First-principles data

β-Si3N4, Hf_Si, net spin 0 μB at charge 0 and 1 μB at charge -1 by DD-r2SCAN (remark: such values missed their lab check) → Franck–Condon relaxation energy in charge state 0 after a vertical transition from charge state -1 1.19 eV, Huang–Rhys factor for lattice relaxation after the charge-state change -1 → 0, evaluated in charge state 0 28, ħΩ (charge 0, 0/-1 configuration coordinate) 37 meV, Franck–Condon relaxation energy in charge state -1 after a vertical transition from charge state 0 0.93 eV, Huang–Rhys factor for lattice relaxation after the charge-state change 0 → -1, evaluated in charge state -1 23, ħΩ (charge -1, 0/-1 configuration coordinate) 34 meV
4H-SiC (space group P6_3mc, #186), Ir_i, net spin 0 μB at charge +1 and 1 μB at charge 0 by HISS (remark: such values missed their lab check) → Franck–Condon relaxation energy in charge state +1 after a vertical transition from charge state 0 0.83 eV, Huang–Rhys factor for lattice relaxation after the charge-state change 0 → +1, evaluated in charge state +1 28, ħΩ (charge +1, +1/0 configuration coordinate) 27 meV, Franck–Condon relaxation energy in charge state 0 after a vertical transition from charge state +1 0.57 eV, Huang–Rhys factor for lattice relaxation after the charge-state change +1 → 0, evaluated in charge state 0 19, ħΩ (charge 0, +1/0 configuration coordinate) 27 meV
wurtzite GaN (space group P63mc), Cu on Ga's site, net spin 3 μB at charge +1 and 2 μB at charge 0 by DFT-r2SCAN (remark: such values missed their lab check) → Franck–Condon relaxation energy in charge state +1 after a vertical transition from charge state 0 0.29 eV, Huang–Rhys factor for lattice relaxation after the charge-state change 0 → +1, evaluated in charge state +1 6.3, ħΩ (charge +1, +1/0 configuration coordinate) 31 meV, Franck–Condon relaxation energy in charge state 0 after a vertical transition from charge state +1 0.31 eV, Huang–Rhys factor for lattice relaxation after the charge-state change +1 → 0, evaluated in charge state 0 6.5, ħΩ (charge 0, +1/0 configuration coordinate) 33 meV
monoclinic HfO2, Ru_Hf, net spin 2 μB at charge 0 and 1 μB at charge -1 by HISS (remark: such values missed their lab check) → Franck–Condon relaxation energy in charge state 0 after a vertical transition from charge state -1 0.91 eV, Huang–Rhys factor for lattice relaxation after the charge-state change -1 → 0, evaluated in charge state 0 16, ħΩ (charge 0, 0/-1 configuration coordinate) 50 meV, Franck–Condon relaxation energy in charge state -1 after a vertical transition from charge state 0 0.93 eV, Huang–Rhys factor for lattice relaxation after the charge-state change 0 → -1, evaluated in charge state -1 17, ħΩ (charge -1, 0/-1 configuration coordinate) 50 meV
β-Ga2O3 (space group C2/m), interstitial C, net spin 0 μB at charge +4 and 1 μB at charge +3 by HISS (remark: one charge is never the lowest (negative U); from an extrapolated curve; such values missed their lab check) → Franck–Condon relaxation energy in charge state +3 after a vertical transition from charge state +4 2.04 eV, Huang–Rhys factor for lattice relaxation after the charge-state change +4 → +3, evaluated in charge state +3 41
Si, Cr_i, net spin 5 μB at charge +1 and 4 μB at charge 0 by DFT-HSE06 (remark: one charge would lose its carrier to a band; depends on the cell's size; such values missed their lab check) → Franck–Condon relaxation energy in charge state +1 after a vertical transition from charge state 0 0.02 eV, Huang–Rhys factor for lattice relaxation after the charge-state change 0 → +1, evaluated in charge state +1 0.56, ħΩ (charge +1, +1/0 configuration coordinate) 30 meV, Franck–Condon relaxation energy in charge state 0 after a vertical transition from charge state +1 0.01 eV, Huang–Rhys factor for lattice relaxation after the charge-state change +1 → 0, evaluated in charge state 0 0.51, ħΩ (charge 0, +1/0 configuration coordinate) 27 meV
zinc blende SiGe, Ge_i, an ordered alloy, net spin 1 μB at charge +1 and 0 μB at charge 0, in a metastable form at charge +1 by DFT-r2SCAN (remark: one charge is never the lowest (negative U); the same atoms are lower as another defect; one charge would lose its carrier to a band; such values missed their lab check) → Franck–Condon relaxation energy in charge state 0 after a vertical transition from charge state +1 0.41 eV
alpha-quartz SiO2 (space group P3221), Nb on Si's site, net spin 0 μB at charge +1 and 1 μB at charge 0 by DFT-HSE06 (remark: such values missed their lab check) → Franck–Condon relaxation energy in charge state +1 after a vertical transition from charge state 0 1.51 eV, Huang–Rhys factor for lattice relaxation after the charge-state change 0 → +1, evaluated in charge state +1 41, ħΩ (charge +1, +1/0 configuration coordinate) 31 meV, Franck–Condon relaxation energy in charge state 0 after a vertical transition from charge state +1 1.39 eV, Huang–Rhys factor for lattice relaxation after the charge-state change +1 → 0, evaluated in charge state 0 35, ħΩ (charge 0, +1/0 configuration coordinate) 33 meV
alpha-Al2O3 (space group R-3c), interstitial C, net spin 1 μB at charge +3 and 0 μB at charge +2 by HISS (remark: the same atoms are lower as another defect; such values missed their lab check) → Franck–Condon relaxation energy in charge state +3 after a vertical transition from charge state +2 2.65 eV, Huang–Rhys factor for lattice relaxation after the charge-state change +2 → +3, evaluated in charge state +3 56, ħΩ (charge +3, +3/+2 configuration coordinate) 43 meV, Franck–Condon relaxation energy in charge state +2 after a vertical transition from charge state +3 2.92 eV, Huang–Rhys factor for lattice relaxation after the charge-state change +3 → +2, evaluated in charge state +2 48, ħΩ (charge +2, +3/+2 configuration coordinate) 56 meV
monoclinic ZrO2 (space group P2_1/c, #14), Co_Zr, net spin 5 μB at charge +2 and 4 μB at charge +1 by DFT-HSE06 (remark: the same atoms are lower as another defect; the spin is unsure; from an extrapolated curve; such values missed their lab check) → Franck–Condon relaxation energy in charge state +2 after a vertical transition from charge state +1 1.02 eV, Huang–Rhys factor for lattice relaxation after the charge-state change +1 → +2, evaluated in charge state +2 25